Computed values

* WNF (Pnma): DFT-r2SCAN density ρ 9.66 g/cm³, energy relative to competing phases 423 meV/atom, atomisation energy per atom 5.56 eV per atom, electronic DOS g(E_F) 0.32 per eV per atom
* SrY3Pd4Bi5 (P-4m2), no spin: DFT-r2SCAN density ρ 8.60 g/cm³, atomisation energy per atom 4.08 eV per atom, electronic DOS g(E_F) 0.279 per eV per atom
* BaAlRhO4 (P4/nmm): DFT-r2SCAN density ρ 6.33 g/cm³, energy relative to competing phases 160 meV/atom, atomisation energy per atom 5.49 eV per atom
* Cu3Sn2O5 (P1): r2SCAN+rVV10 cell volume per atom 12 Å3/atom
* CrHfTiO7 (P-1): r2SCAN+rVV10 cell volume per atom 13 Å3/atom
* LuCuO3 (Pnma), (201) surface: r2SCAN+U specific surface energy 1.3 J/m2
* SiO2 (I-42d), (301) surface: DFT-r2SCAN (remark: may be polar) specific surface energy 1.8 J/m2 [experimental value: SiO2 (amorphous): mean surface energy = 0.27 J/m² (surface enthalpy)]
* Fe2TiO5 (Cc): r2SCAN+U density ρ 4.73 g/cm³, energy relative to competing phases 23 meV/atom [experimental value: Fe2TiO5 (pseudobrookite, Cmcm): density = 4.39 g/cm³ (mineral specific gravity)]
* chalcopyrite CdSiAs2: r2SCAN+rVV10 cell volume per atom 24 Å3/atom
* MnSO4 (Cmcm), (011) surface: r2SCAN+U specific surface energy 0.5 J/m2
* ordered Hf0.25Zr0.25Ti0.5Mn2 (Cm): DFT-r2SCAN cell volume per atom 15 Å3/atom
* KMgMnF6 (Cccm): r2SCAN+U cell volume per atom 14 Å3/atom